Compound  Case  Method  Remark  Effective coordination number in cation layer 1 (counted from the polarization's positive face)  Effective coordination number in cation layer 2 (counted from the polarization's positive face)  Effective coordination number in cation layer 3 (counted from the polarization's positive face)  Effective coordination number in cation layer 4 (counted from the polarization's positive face)  Effective coordination number in cation layer 5 (counted from the polarization's positive face)  Effective coordination number in cation layer 6 (counted from the polarization's positive face)
a free-standing (011) film of 8 cation layers cut from polar orthorhombic (Pca21) Hf0.5Zr0.5O2  polar axis c, Hf and Zr in alternate planes, with 3 × (O added as a peroxide) on each face per 37 Å² cell  r2SCAN+rVV10  not checked against measurements  6.6  7.0  6.2  6.5  6.3  6.4